First-principles data

- glassy Si–Al–O–N (31.7 at.% Si, 4.3 at.% Al, 51.8 at.% O and 12.1 at.% N): DFT-r2SCAN (remark: a learned potential made the glass) ΔE_form -2.503 eV/atom
- amorphous Si82Mg18 oxynitride with 38% N: DFT-r2SCAN (remark: a learned potential made the glass) ΔE_form -2.106 eV/atom
- amorphous Al49Si40Sr11 oxynitride with 6% N: DFT-r2SCAN (remark: a learned potential made the glass) ΔE_form -2.946 eV/atom
- glassy GeSiSbSeS (atomic ratio Ge:Si:Sb:Se:S = 10:18:17:39:15.9): r2SCAN+D3 (remark: a learned potential made the glass) ΔE_form -0.296 eV/atom